DFT results

formula	method	result
SiCl2N(C(CH3)(NCH3))(CH3) adsorbed on Ni-terminated δ-Ni2Si(100) (axes b < a < c)	rev-vdW-DF2	smallest bond length between N of the adsorbate and Ni of the surface 1.94 Å; smallest bond length between Si of the adsorbate and Ni of the surface 2.23 Å; shortest silicon-silicon bond from adsorbate to surface 2.91 Å; smallest bond length between Cl of the adsorbate and Ni of the surface 2.30 Å; longest C–N bond in the adsorbed species 1.48 Å; d(C–C) in the adsorbate 1.51 Å
CH3CH(CH3)N adsorbed on Ni(111)	rev-vdW-DF2	smallest bond length between N of the adsorbate and Ni of the surface 1.83 Å; d(C–C) in the adsorbate 1.53 Å; length of the C–N bond in the adsorbed state 1.47 Å